First-principles data

Na2BaSrB2O6 [Cm, No. 8] by DFT-PBEsol → density ρ 4.197 g/cm^3, average nearest-neighbour interatomic distance 1.750 Å, cell length a 9.368 Å, lattice constant b 5.472 Å, length of lattice vector c 6.111 Å, interaxial angle β in the conventional cell 101.1 °
Sr2Mg2GaSn [P21/m] by DFT (r2SCAN) → density ρ 3.924 g/cm^3, average nearest-neighbour interatomic distance 3.065 Å, cell length a 9.179 Å, lattice constant b 4.688 Å, length of lattice vector c 9.226 Å, interaxial angle β in the conventional cell 118.5 °
Sn2Ge3SSe4 [Cm] by DFT-PBEsol → density ρ 5.775 g/cm^3, mean Se–neighbor distance (3 nearest neighbors) 2.741 Å
Cu4Pd2Co8NiPt [I4/mmm, No. 139] by DFT (r2SCAN) → density ρ 10.35 g/cm^3, average nearest-neighbour interatomic distance 2.473 Å, cell length a 5.000 Å, length of lattice vector c 15.30 Å, mean Ni–neighbor distance (12 nearest neighbors) 2.531 Å, mean Pt–neighbor distance (12 nearest neighbors) 2.566 Å
SnGeTe3S [P1, No. 1] by DFT-PBEsol → density ρ 5.316 g/cm^3, average nearest-neighbour interatomic distance 2.472 Å, cell length a 5.624 Å, lattice constant b 6.006 Å, length of lattice vector c 6.716 Å, mean S–neighbor distance (2 nearest neighbors) 2.346 Å
Ti2FeRuAl4 [P-4m2, No. 115] by hybrid DFT (HSE06) → density ρ 5.490 g/cm^3, average nearest-neighbour interatomic distance 2.590 Å, mean Ru–neighbor distance (8 nearest neighbors) 2.629 Å, mean Fe–neighbor distance (8 nearest neighbors) 2.585 Å
Ba3NiRu2Ir3Sb2As4 [P1, No. 1] by DFT (r2SCAN) → density ρ 8.791 g/cm^3, average nearest-neighbour interatomic distance 2.640 Å, cell length a 5.944 Å, lattice constant b 7.127 Å, length of lattice vector c 9.279 Å, mean As–neighbor distance (4 nearest neighbors) 2.427 Å
ScTi2NbC4 [Imma, No. 74] by DFT (r2SCAN) → density ρ 5.348 g/cm^3, average nearest-neighbour interatomic distance 2.193 Å, cell length a 6.274 Å, lattice constant b 8.859 Å, length of lattice vector c 6.292 Å, mean Ti–neighbor distance (6 nearest neighbors) 2.196 Å
Zr5SeO7 [R3m] by DFT (r2SCAN) → density ρ 5.820 g/cm^3, average nearest-neighbour interatomic distance 2.192 Å, cell length a 6.657 Å, length of lattice vector c 14.43 Å, mean O–neighbor distance (3 nearest neighbors) 2.174 Å, mean Se–neighbor distance (3 nearest neighbors) 2.700 Å
MgZn3O4 [Pmmm, No. 47] by DFT-PBEsol → density ρ 6.112 g/cm^3, average nearest-neighbour interatomic distance 2.122 Å, cell length a 3.017 Å, lattice constant b 4.257 Å, length of lattice vector c 6.017 Å, mean Zn–neighbor distance (6 nearest neighbors) 2.134 Å
Hf2Ti2Mn3Ir [Pmmm, No. 47] by DFT-PBEsol → density ρ 11.61 g/cm^3, average nearest-neighbour interatomic distance 2.631 Å, cell length a 3.075 Å, lattice constant b 4.341 Å, length of lattice vector c 8.677 Å, mean Hf–neighbor distance (8 nearest neighbors) 2.660 Å
Sn3C2Si7 [Cm] by DFT-PBEsol → density ρ 4.387 g/cm^3, average nearest-neighbour interatomic distance 2.172 Å, cell length a 11.68 Å, lattice constant b 3.204 Å, length of lattice vector c 11.79 Å, interaxial angle β in the conventional cell 98.42 °
Bi8O8Te3S [P4/mmm] by DFT (r2SCAN) → density ρ 9.293 g/cm^3, average nearest-neighbour interatomic distance 2.545 Å, cell length a 5.599 Å, length of lattice vector c 12.63 Å, mean S–neighbor distance (20 nearest neighbors) 3.603 Å, mean Te–neighbor distance (20 nearest neighbors) 3.651 Å
CdSnSb2 [I-42d] by DFT-PBEsol → density ρ 5.749 g/cm^3, average nearest-neighbour interatomic distance 2.805 Å, cell length a 6.517 Å, length of lattice vector c 12.91 Å, mean Cd–neighbor distance (4 nearest neighbors) 2.797 Å
tetragonal YNbO4 [I41/a] by hybrid DFT (HSE06) → density ρ 5.535 g/cm^3, average nearest-neighbour interatomic distance 1.941 Å, cell length a 5.185 Å, length of lattice vector c 10.97 Å, mean Y–neighbor distance (8 nearest neighbors) 2.355 Å; vs measured: density = 5.7 g/cm³ (fergusonite, tetragonal, natural mineral), a = 5.16, c = 10.91 Å (scheelite)
Rb4Cu3AuO8 [Cm, No. 8] by hybrid DFT (HSE06) → density ρ 4.359 g/cm^3, average nearest-neighbour interatomic distance 2.076 Å, cell length a 9.738 Å, lattice constant b 11.15 Å, length of lattice vector c 6.493 Å, interaxial angle β in the conventional cell 112.0 °
Hf3ZrAu4In2 [Amm2, No. 38] by DFT (r2SCAN) → density ρ 13.65 g/cm^3, average nearest-neighbour interatomic distance 2.813 Å, cell length a 7.010 Å, lattice constant b 10.64 Å, length of lattice vector c 10.72 Å, mean Hf–neighbor distance (14 nearest neighbors) 3.182 Å
Ti3Ni4Ge2Sn2 [Immm, No. 71] by DFT (r2SCAN) → density ρ 7.531 g/cm^3, average nearest-neighbour interatomic distance 2.438 Å, cell length a 3.923 Å, lattice constant b 6.506 Å, length of lattice vector c 13.15 Å, mean Sn–neighbor distance (6 nearest neighbors) 2.474 Å
Ba3In2Sb4 [C2/m, No. 12] by DFT (r2SCAN) → density ρ 5.600 g/cm^3, average nearest-neighbour interatomic distance 3.114 Å, cell length a 17.80 Å, lattice constant b 4.775 Å, length of lattice vector c 8.324 Å, interaxial angle β in the conventional cell 108.8 °
Hf3TiRu2 [Amm2, No. 38] by DFT (r2SCAN) → density ρ 12.34 g/cm^3, average nearest-neighbour interatomic distance 2.749 Å, cell length a 4.534 Å, lattice constant b 4.533 Å, length of lattice vector c 10.28 Å, mean Hf–neighbor distance (14 nearest neighbors) 3.048 Å
Zr3Hf2TiGeSi2 [Amm2, No. 38] by DFT (r2SCAN) → density ρ 7.882 g/cm^3, average nearest-neighbour interatomic distance 2.718 Å, cell length a 3.739 Å, lattice constant b 12.61 Å, length of lattice vector c 7.216 Å, mean Ti–neighbor distance (12 nearest neighbors) 2.982 Å
Sn5PbSe8 [C2/m, No. 12] by rVV10 → density ρ 6.041 g/cm^3, average nearest-neighbour interatomic distance 2.896 Å, cell length a 26.37 Å, lattice constant b 4.147 Å, length of lattice vector c 7.245 Å, interaxial angle β in the conventional cell 96.29 °
TlGaS2 [I222, No. 23] by DFT (r2SCAN) → density ρ 5.815 g/cm^3, average nearest-neighbour interatomic distance 2.561 Å, cell length a 6.522 Å, lattice constant b 7.594 Å, length of lattice vector c 7.800 Å, mean Tl–neighbor distance (4 nearest neighbors) 2.918 Å; vs measured: TlGaS2 (C2/c): density = 5.72 g/cm³ (single crystal, 293 K)
FeNi4Pt4 [I4/mmm, No. 139] by DFT-PBEsol → density ρ 15.59 g/cm^3, average nearest-neighbour interatomic distance 2.514 Å, cell length a 7.825 Å, length of lattice vector c 3.725 Å, mean Fe–neighbor distance (12 nearest neighbors) 2.555 Å, mean Ni–neighbor distance (12 nearest neighbors) 2.601 Å